Calculated properties

intermetallic Rh7Sn3 (space group #12) (+3% uniaxial strain along [010]) was studied in r2SCAN, where its volume equals 15.6 Å³/atom.
tetragonal SrWO4 (-1.5% uniaxial strain along [110]) was studied in mBJ (remark: doubtful), where its hole mass (harmonic mean over directions) equals 3.040 m_e.
intermetallic TaMoNiAl9 (space group #146) was studied in EAM (force field) (remark: doubtful: it relaxed to a cell whose proportions differ from the given one's by over 8%), where its bulk modulus equals 69 GPa.
Within PBEsol, RbLiH2Br2Cl2 (space group #5) (+1.2% uniaxial strain along [010]) is found to have a volume of 24.9 Å³/atom.
Within PET-OMAD-S (machine-learned potential), BaCu2GeS4 (space group #23) (remark: without LO-TO splitting) is found to have a top optical phonon of 371 cm-1.
strontium tin titanium oxide (SrSnTi2O6) (space group #146) (on the lattice of SrSnHf2O6) was studied in evGW0@r²SCAN, where its theoretical smallest direct gap equals 3.692 eV.
intermetallic Co4IrNiAl6 (space group #99) was studied in r2SCAN (remark: doubtful), where its volume equals 11.8 Å³/atom.
Within r2SCAN, Li2Ti3NbO8 (space group P4332) is found to have an energy of formation of -2.95 eV/atom.
Within LDA, intermetallic Co5Al4 (space group #139) is found to have a theoretical band gap of 0.00 eV.
intermetallic PtCu (space group #221) was studied in r2SCAN, where its density equals 16.01 g/cm³, its mean distance to the nearest neighbour equals 2.593 Å, its lattice constant a equals 2.994 Å and its mean distance from the Pt site to its 8 nearest neighbours equals 2.593 Å. In the lab, PtCu (hongshiite, R-3m) shows a density of 15.75 g/cm³.
Within HSE06, magnesium tantalum oxide (Mg2Ta2O7) (space group #227) is found to have an energy of formation of -2.79 eV/atom.
V2ReS6 (space group Cm) (+1.5% uniaxial strain along [010], other dimensions held) was studied in rVV10, where its density of states within about 0.2 eV of the Fermi level equals 0.471 states/eV per atom, its energy relative to the unstrained cell equals 2.272 meV/atom and its uniaxial stress, positive in tension equals 2.765 GPa.